DFT results

Formula & System & Theory & Remark & Result \\
\hline
Si DB with three O nearest neighbours near the Si(111)/SiO$_2$ interface (model #2) & z = 1.2 Å into amorphous SiO$_2$, with z = 0 at interface 1 & hybrid DFT (HSE06) & one site in one model; one charge is only metastable; a nearby site is lower; a lower state of another sort isn't counted; this method missed its lab check & charge transition level above the Si VBM for -1 → 0, at the fixed geometry of the initial charge state 0.42 eV; E$_{relax}$ after vertical transition (-1 → 0) 1.15 eV; total mass-weighted displacement, 0/-1 2.8 amu^½ Å \\
a Si dangling bond (backed by three Si) near the interface of HfO2/SiO2 on Si(001) (model 2) & 0.8 Å into the Si from interface 1, the upper (001) face of Si against SiO2 & hybrid DFT (HSE06) & one site in one model; this method failed its lab check & charge transition level above the Si VBM for +1 → 0, at the fixed geometry of the initial charge state 0.35 eV; E$_{relax}$ after vertical transition (+1 → 0) 0.29 eV; total mass-weighted displacement, +1/0 3.3 amu^½ Å \\